- TlSe-type TlInTe2: MACE-MPA-0 (machine-learned potential) shear modulus (Hill average) 10.03 GPa, Young's modulus (Hill average) 25.95 GPa, elastic constant C11 28.44 GPa, elastic constant C12 16.21 GPa, elastic constant C13 12.05 GPa, elastic constant C33 56.68 GPa
- orthorhombic Ga4CO4 (Cmc2_1): MACE-MPA-0 (machine-learned potential) shear modulus (Hill average) 40.35 GPa, Young's modulus (Hill average) 103.0 GPa, highest zone-centre vibration of the computed cell 627.3 cm⁻¹, Poisson's ratio (Hill average) 0.277, longitudinal speed of sound in a polycrystal 5.299 km/s, transverse speed of sound in a polycrystal 2.943 km/s
- monoclinic Hf2Ti2N4Br3Cl (Pm): SevenNet-0+D3(BJ) (machine-learned potential) shear modulus (Hill average) 24.75 GPa, Young's modulus (Hill average) 62.25 GPa, highest zone-centre vibration of the computed cell 694.4 cm⁻¹, energy of mixing from HfTiN2Cl2 and HfTiN2Br2 in the P21/m structure -2.829 meV/atom, Poisson's ratio (Hill average) 0.258
- trigonal Si3Ge2Sn (P3m1): PET-OMat-S (machine-learned potential) shear modulus (Hill average) 42.82 GPa, Young's modulus (Hill average) 104.7 GPa, elastic constant C11 123.7 GPa, elastic constant C12 33.05 GPa, elastic constant C13 28.93 GPa, elastic constant C33 136.4 GPa
- CdHgZnTe3 (P1): PET-MAD-S 1.6 (machine-learned potential) shear modulus (Hill average) 16.38 GPa, Young's modulus (Hill average) 43.43 GPa, highest zone-centre vibration of the computed cell 173.9 cm⁻¹, energy of mixing from Cd2ZnTe3 and Hg2ZnTe3 in the Cc structure 0.711 meV/atom, Poisson's ratio (Hill average) 0.325, longitudinal speed of sound in a polycrystal 3.142 km/s
- trigonal In9Al2GaTe3Se9 (P31m): PET-OMAD-S+D3(BJ) (machine-learned potential) shear modulus (Hill average) 17.06 GPa, Young's modulus (Hill average) 43.90 GPa, highest zone-centre vibration of the computed cell 360.6 cm⁻¹, energy of mixing from In3GaTeSe3 and In3AlTeSe3 in the P3m1 structure -0.143 meV/atom
- GaP: PBE+D3 shear modulus (Hill average) 49.79 GPa, Young's modulus (Hill average) 122.5 GPa, elastic constant C11 123.0 GPa, elastic constant C12 52.08 GPa, elastic constant C44 62.50 GPa, Poisson's ratio (Hill average) 0.230; vs experimental value: shear modulus = 56.5 GPa, Young's modulus = 140 GPa, C11 = 140.5 GPa (298 K), C12 = 62.53 GPa (single crystal, 300 K), C44 = 70.47 GPa (single crystal, 300 K), Poisson's ratio = 0.31 (single crystal)
- monoclinic Ni3P2Cl2 (C2/m): PET-OMat-S (machine-learned potential) shear modulus (Hill average) 30.98 GPa, Young's modulus (Hill average) 82.92 GPa, Poisson's ratio (Hill average) 0.338, longitudinal speed of sound in a polycrystal 5.117 km/s, transverse speed of sound in a polycrystal 2.530 km/s, elastic Debye temperature 341.8 K
- hexagonal WN2 (P-6m2): r2SCAN shear modulus (Hill average) 241.5 GPa, Young's modulus (Hill average) 596.9 GPa, elastic constant C11 619.6 GPa, elastic constant C12 196.3 GPa, elastic constant C13 201.0 GPa, elastic constant C33 1034 GPa
- W: EAM (force field) shear modulus (Hill average) 158.5 GPa, Young's modulus (Hill average) 405.9 GPa, elastic constant C11 514.8 GPa, elastic constant C12 204.8 GPa, elastic constant C44 160.9 GPa; vs experimental value: shear modulus = 160.6 GPa (293 K), Young's modulus = 410 GPa (bcc), C11 = 523.3 GPa (single crystal, 300 K, adiabatic), C12 = 201 GPa (single crystal), C44 = 151.4 GPa (bcc, single crystal, 298 K)
- Mg3Zn3S2Se3Te (Pm): MACE-MPA-0 (machine-learned potential) shear modulus (Hill average) 19.15 GPa, Young's modulus (Hill average) 50.81 GPa, highest zone-centre vibration of the computed cell 308.3 cm⁻¹, energy of mixing from Zn6S2Se3Te and Mg6S2Se3Te in the Pm structure 15.30 meV/atom, Poisson's ratio (Hill average) 0.327, longitudinal speed of sound in a polycrystal 4.406 km/s
- NaLiS (F-43m): PBE+D3 shear modulus (Hill average) 16.83 GPa, Young's modulus (Hill average) 43.59 GPa, elastic constant C11 68.08 GPa, elastic constant C12 19.02 GPa, elastic constant C44 13.03 GPa, Poisson's ratio (Hill average) 0.295
- monoclinic MoRuNi (C2/m): MACE-MPA-0 (machine-learned potential) shear modulus (Hill average) 63.87 GPa, Young's modulus (Hill average) 175.2 GPa, Poisson's ratio (Hill average) 0.371, longitudinal speed of sound in a polycrystal 5.449 km/s, transverse speed of sound in a polycrystal 2.467 km/s, elastic Debye temperature 347.9 K
- Al4As3Sb (Pmm2): PET-MAD-S 1.6 (machine-learned potential) shear modulus (Hill average) 36.40 GPa, Young's modulus (Hill average) 91.35 GPa, Poisson's ratio (Hill average) 0.255, Vickers hardness (empirical estimate) 5.496 GPa, longitudinal speed of sound in a polycrystal 5.357 km/s, transverse speed of sound in a polycrystal 3.073 km/s
- rhombohedral Ge4TeSe3 (R3m): r2SCAN (remark: doubtful: it relaxed to a cell whose proportions differ from the given one's by over 8%) shear modulus (Hill average) 20.40 GPa, Young's modulus (Hill average) 50.79 GPa, elastic constant C11 88.38 GPa, elastic constant C12 26.51 GPa, elastic constant C13 25.05 GPa, elastic constant C33 26.77 GPa
- trigonal Hf3CN2 (P-3m1): PET-OMat-S (machine-learned potential) shear modulus (Hill average) 157.4 GPa, Young's modulus (Hill average) 388.6 GPa, elastic constant C11 450.2 GPa, elastic constant C12 133.5 GPa, elastic constant C13 151.8 GPa, elastic constant C33 422.5 GPa
- tetragonal Cs5Sr2Bi3 (I4/mmm): PET-OMat-S+D3(BJ) (machine-learned potential) shear modulus (Hill average) 7.58 GPa, Young's modulus (Hill average) 19.18 GPa, elastic constant C11 23.92 GPa, elastic constant C12 9.34 GPa, elastic constant C13 8.20 GPa, elastic constant C33 23.24 GPa
- cubic Bi7Si (Pm-3m): PET-OMat-S (machine-learned potential) shear modulus (Hill average) 14.22 GPa, Young's modulus (Hill average) 38.48 GPa, elastic constant C11 126.5 GPa, elastic constant C12 2.25 GPa, elastic constant C44 1.61 GPa, highest zone-centre vibration of the computed cell 74.75 cm⁻¹
- orthorhombic RuNbO4 (Cmmm): SevenNet-0 (machine-learned potential) shear modulus (Hill average) 59.46 GPa, Young's modulus (Hill average) 163.6 GPa
- α-CsCl: r2SCAN shear modulus (Hill average) 11.09 GPa, Young's modulus (Hill average) 27.72 GPa, elastic constant C11 37.21 GPa, elastic constant C12 9.02 GPa, elastic constant C44 9.45 GPa, Poisson's ratio (Hill average) 0.249; vs experimental value: shear modulus = 10 GPa, Young's modulus = 25 GPa (cubic, 293 K, polycrystal average from single-crystal data), C11 = 36.4 GPa (cubic, 298 K), C12 = 8.93 GPa (single crystal, 286 K), C44 = 8.2 GPa (CsCl structure, 298 K, adiabatic), Poisson's ratio = 0.27 (cubic, 293 K, polycrystal average from single-crystal data)
- rhombohedral Au3NbSe3S (R3m): PET-OMAD-S (machine-learned potential) shear modulus (Hill average) 21.03 GPa, Young's modulus (Hill average) 53.06 GPa, highest zone-centre vibration of the computed cell 366.1 cm⁻¹
- Pt2NiCu9 (P4/mmm): MACE-MPA-0 (machine-learned potential) shear modulus (Hill average) 58.16 GPa, Young's modulus (Hill average) 154.8 GPa, elastic constant C11 194.6 GPa, elastic constant C12 131.0 GPa, elastic constant C13 133.8 GPa, elastic constant C33 188.3 GPa
- hexagonal Ta4Cr3WN8 (P-6m2): PET-OMat-S (machine-learned potential) shear modulus (Hill average) 164.2 GPa, Young's modulus (Hill average) 410.5 GPa, elastic constant C11 512.3 GPa, elastic constant C12 170.1 GPa, elastic constant C13 110.7 GPa, elastic constant C33 663.0 GPa
- monoclinic Ga4Al3N4P3 (Cm): PET-MAD-S 1.6+D3(BJ) (machine-learned potential) shear modulus (Hill average) 78.33 GPa, Young's modulus (Hill average) 197.3 GPa, Poisson's ratio (Hill average) 0.259, Vickers hardness (empirical estimate) 11.83 GPa